Compound & Space group & System & Method & Remark & Result \\
\hline
C$_{2}$SiTi & P3m1, No. 156 & - & HSE06 & - & calculated E$_{gap}$ 1.66 eV \\
ordered Si$_{0.5}$Ge$_{0.25}$Sn$_{0.25}$ & R3m, No. 160 & biaxial ε$_{∥}$ = +3%, (10$\bar{1}$0) plane & LDA & - & calculated E$_{gap}$ 0.00 eV \\
ordered Ba$_{0.5}$Ca$_{0.5}$Zr$_{0.5}$Ti$_{0.5}$O$_{3}$ & F$\bar{4}$3m, No. 216 & - & HSE06 & - & calculated E$_{gap}$ 3.91 eV \\
MgGeN2 & P3m1 & - & SCAN & doubtful & harmonic mean of the directional hole effective masses 0.461 mₑ \\
Hf$_{2}$Pd & I4/mmm, No. 139 & - & r2SCAN+rVV10 & - & bulk modulus K 150 GPa \\
C$_{7}$Hf$_{2}$Ta$_{5}$ & I4/mmm, No. 139 & - & SevenNet-0 (machine-learned potential) & - & wavenumber of the lowest-lying optical phonon at the Brillouin zone centre (negative if imaginary) 49.07 cm⁻¹ \\
ordered In$_{0.5}$Ga$_{0.5}$Sb & P3m1, No. 156 & - & r2SCAN+rVV10 & - & wavenumber of the lowest-lying optical phonon at the Brillouin zone centre (negative if imaginary) 29.41 cm⁻¹ \\
AsCuNiSb & P3m1, No. 156 & - & PET-OMat-S (machine-learned potential) & - & E$_{f}$ -0.12 eV/atom \\
La3Si2N3O4 & Immm & - & PET-OMAD-S (machine-learned potential) & - & wavenumber of the lowest-lying optical phonon at the Brillouin zone centre (negative if imaginary) 99.07 cm⁻¹ \\
MnNiO$_{7}$V$_{2}$ & C2, No. 5 & - & PBEsol & - & highest spin moment of any atom 3.615 μB \\
Cr$_{2}$O$_{15}$Rh$_{3}$Sr$_{6}$ & R32, No. 155 & - & PBE+U & - & calculated gap between occupied and unoccupied bands at the sampled k-points (may overestimate the band gap, reported as 0 below 0.1 eV) 0.00 eV \\
HfS$_{8}$Sn$_{3}$ & R$\bar{3}$m, No. 166 & - & PBEsol & - & harmonic mean of the directional hole effective masses 0.881 mₑ \\